We ran PBEsol on Si6Sn3GeC2 (P3) and found that its longitudinal speed of sound in a polycrystal is 6.245 km/s, its transverse speed of sound in a polycrystal is 3.632 km/s and its elastic Debye temperature is 448.5 K.